With r2SCAN with HSE06 band edges, we obtain for Al on Ga's site in GaAl3N4 [Pmn21] (in the growth that favours it most) a defect formation energy ΔH$_D$,q (q = 0, E$_F$ = E$_V$) of -0.05 eV.